First-principles data

* rhombohedral ordered Mg₀.₅Cd₀.₅O (R3̄m): PET-OMAD-S (machine-learned potential) volume 11 Å^3/atom
* trigonal Au₂CrO₂ (P3̄m1), -0.5% biaxial strain parallel to (0001): CHGNet 0.3.0 (machine-learned potential) volume 14 Å^3/atom
* tetragonal Ga₂Se₅ (I4/m): SCAN+rVV10 volume 25 Å^3/atom
* orthorhombic Al₅N₂As₃ (Imm2): PET-MAD-S 1.6 (machine-learned potential) volume 17 Å^3/atom
* tetragonal ordered Mg₀.₄Cd₀.₄Zn₀.₂Te (I4̄m2): LDA volume 32 Å^3/atom
* tetragonal Rh₈CuAu (P4/m): rMS-RPBEl volume 14 Å^3/atom
* hexagonal AlIn₂As₃ (P6₃22): AM05 volume 22 Å^3/atom
* Na2SICl3Br2 (Fmm2): r2SCAN volume 30 Å^3/atom